| crystal | space group | method | remark | enthalpy of formation [eV per atom] | measured |
|---|---|---|---|---|---|
| tetragonal In2La5N2Sc | I4/mmm | PET-OMat-S (machine-learned potential) | - | -0.9 | - |
| hexagonal NiPTa | P-6m2 | rSCAN | - | -0.8 | - |
| monoclinic Br3Cl3Na2Te | Cm | r2SCAN meta-GGA | - | -1.2 | - |
| tetragonal calcium difluoride (CaF2) | P42/mnm | r2SCAN meta-GGA | - | -4.2 | CaF2 (Fm-3m): formation enthalpy = -290.2 kcal/mol (291 K, precipitated) |
| HfPdNiAl | P63mc | r2SCAN meta-GGA | - | -0.7 | - |
| trigonal Cd4HgTe6Zn | P3m1 | DFT (PBEsol) | - | -0.3 | - |
| Rb2AuI | R-3m | BLYP | - | -1.1 | - |
| In4GeP2S | I-42m | mBEEF | - | -0.3 | - |
| orthorhombic CaSi2Y | Amm2 | DFT (PBEsol) | - | -0.7 | - |
| monoclinic InMg2NaS3Se | Cm | HSE06 hybrid DFT | - | -1.2 | - |
| tetragonal Cu2Sc3Zr | P4/mmm | HSE06 hybrid DFT | - | -0.2 | - |
| hexagonal AgGe2La2Zn | P-6m2 | r2SCAN+SOC | - | -0.7 | - |
| tetragonal Au2CuTi | P4/mmm | AM05 | - | -0.3 | - |
| orthorhombic ordered Ga0.2In0.8P0.4As0.6 | Imm2 | r2SCAN meta-GGA | - | -0.4 | - |
| tetragonal InRu2Y3 | P4/mmm | DFT (PBEsol) | - | -0.4 | - |
| tetragonal CaScSe2 | P4/mmm | rSCAN | doubtful: it includes the strain energy of another functional's geometry | -2.0 | - |